First-principles data

CH3O* → HCHO* + H* on Ru(10-11) by harmonic transition-state theory on r²SCAN+rVV10//rev-vdW-DF2 (remark: the same calculation in rev-vdW-DF2 missed its lab check on barriers) => log10 of the forward rate constant in s⁻¹ at 200 °C 6.2, log10 of the forward rate constant in s⁻¹ at 300 °C 7.3, log10 of the forward rate constant in s⁻¹ at 400 °C 8.1, log10 of the reverse reaction rate per site in s⁻¹ at unit coverages and 300 °C 2.5
SiH* dissociation into H* and Si* on SiCl-covered Mo(110) (SiCl coverage 7.1 nm⁻²), 1.12 nm² cell by harmonic transition-state theory on optB88-vdW//rev-vdW-DF2 (remark: the same calculation in rev-vdW-DF2 missed its lab check on clean surfaces' barriers; the barrier may be far too high, as the top wasn't joined to the reactant; no saddle, as the path falls straight to the products) => log10 of the forward rate constant in s⁻¹ at 200 °C -5.9, log10 of the forward rate constant in s⁻¹ at 300 °C -2.6, log10 of the forward rate constant in s⁻¹ at 400 °C -0.2, log10 of the reverse reaction rate per site in s⁻¹ at unit coverages and 300 °C 3.6
HN(CH3)2* -> N(CH3)2* + H* on IrSi(011) with Si termination, in the b < a < c setting by harmonic transition-state theory on rev-vdW-DF2 (remark: this method missed its lab check on barriers) => log10 of the forward rate constant in s⁻¹ at 200 °C 6.9, log10 of the forward rate constant in s⁻¹ at 300 °C 8.0, log10 of the forward rate constant in s⁻¹ at 400 °C 8.8, log10 of the reverse reaction rate per site in s⁻¹ at unit coverages and 300 °C 7.5, log10 of the probability of reaction per surface impingement from the gas at 300 °C 0.0
the reaction CH3F* → CH3* + F* on Rh(211) by harmonic transition-state theory on rev-vdW-DF2 (remark: this method missed its lab check on barriers) => log10 of the forward rate constant in s⁻¹ at 200 °C 2.4, log10 of the forward rate constant in s⁻¹ at 300 °C 3.9, log10 of the forward rate constant in s⁻¹ at 400 °C 5.1, log10 of the reverse reaction rate per site in s⁻¹ at unit coverages and 300 °C -5.7, log10 of the probability of reaction per surface impingement from the gas at 300 °C -7.7
COOH* → CO2* + H* on Co/Si-terminated CoSi(100) by harmonic transition-state theory on r²SCAN+rVV10//rev-vdW-DF2 (remark: the same calculation in rev-vdW-DF2 missed its lab check on barriers; the slab's lower magnetic state isn't used) => log10 of the forward rate constant in s⁻¹ at 200 °C 1.4, log10 of the forward rate constant in s⁻¹ at 300 °C 3.4, log10 of the forward rate constant in s⁻¹ at 400 °C 4.9, log10 of the reverse reaction rate per site in s⁻¹ at unit coverages and 300 °C 4.3
reaction of AlF* with H* forming Al* and HF* on Al/Co-terminated CoAl(110) by harmonic transition-state theory on r²SCAN+rVV10//rev-vdW-DF2 (remark: the same calculation in rev-vdW-DF2 missed its lab check on barriers; the slab's lower magnetic state isn't used) => common logarithm of the rate constant of the forward reaction in s⁻¹ per site, at 200 °C and unit coverages -19.1, common logarithm of the rate constant of the forward reaction in s⁻¹ per site, at 300 °C and unit coverages -13.4, common logarithm of the rate constant of the forward reaction in s⁻¹ per site, at 400 °C and unit coverages -9.3, log10 of the reverse reaction rate per site in s⁻¹ at unit coverages and 300 °C 12.3
decomposition of adsorbed Si(CH3)2 to adsorbed SiCH3 and adsorbed CH3 on the Cu(111) surface by harmonic transition-state theory on r²SCAN+rVV10//rev-vdW-DF2 (remark: the same calculation in rev-vdW-DF2 missed its lab check on barriers) => log10 of the forward rate constant in s⁻¹ at 200 °C 1.9, log10 of the forward rate constant in s⁻¹ at 300 °C 3.7, log10 of the forward rate constant in s⁻¹ at 400 °C 4.9, log10 of the reverse reaction rate per site in s⁻¹ at unit coverages and 300 °C 7.9
the reaction WOF* → WF* + O* on W(110) by harmonic transition-state theory on RPBE//rev-vdW-DF2 => log10 of the forward rate constant in s⁻¹ at 200 °C 3.4, log10 of the forward rate constant in s⁻¹ at 300 °C 5.1, log10 of the forward rate constant in s⁻¹ at 400 °C 6.3, log10 of the reverse reaction rate per site in s⁻¹ at unit coverages and 300 °C 4.3